First-principles data

crystal, symmetry, case, theory, relative volume variation [%]
Bi2CdS4, "I-42d, tetragonal", external pressure of 4 GPa, PBE, -8.939
delafossite PdCoO2, "R-3m, rhombohedral", external pressure of 12 GPa, PBE, -5.253
paraelectric LN, "R-3c, rhombohedral", external pressure of 4 GPa, PBEsol, -2.427
CdI2-type platinum diselenide, -, external pressure of 0.5 GPa, PBE+D3(BJ), -0.774
Ni, I4/mmm, at 4 GPa, LDA, -1.564
Sc2AlP3, "P-6m2, hexagonal", external pressure of 2.5 GPa, r2SCAN, -2.351
AlB3N4, "P-6m2, hexagonal", external pressure of 4 GPa, PBE+D3(BJ), -9.491
HfZrO4, R-3m, at 3 GPa, r2SCAN, -1.090
In4AlBN6, P3m1, at 12 GPa, PBEsol, -6.701
GeSi3, "R3m, rhombohedral", external pressure of 1.5 GPa, PBE, -1.750
LaBiTi2O6, P4/mmm, at 4 GPa, PBEsol, -2.010
PdAuAl4, R-3m, at 10 GPa, PBE, -7.510
AuAg2CuIn, "R3m, rhombohedral", external pressure of 4 GPa, r2SCAN, -3.517
La2MoN2O2, "P-6m2, hexagonal", external pressure of 1.5 GPa, PBEsol, -0.885
Sr2TiRuO6, "P4/mmm, tetragonal", external pressure of 1.5 GPa, r2SCAN, -0.765
w-boron nitride, -, external pressure of 8 GPa, PBE, -2.050
dinickel germanide, "P63/mmc, hexagonal", external pressure of 10 GPa, r2SCAN, -4.463
RuCoSi4, "R-3m, rhombohedral", external pressure of 12 GPa, PBE, -5.907
Hg4Sb, "R-3m, rhombohedral", external pressure of 1.5 GPa, PBEsol, -2.882
In2GaAlS6, P-6m2, at 1 GPa, PBEsol, -1.169
In4P2AsSb, "P-4m2, tetragonal", external pressure of 4 GPa, PBEsol, -6.063
Sn2CGe, "P-4m2, tetragonal", external pressure of 6 GPa, r2SCAN, -6.234
GeSi3C3Sn, P3m1, at 9 GPa, r2SCAN, -5.645
Pb2Sn2Se3S, "I4/mmm, tetragonal", external pressure of 1.5 GPa, r2SCAN, -2.613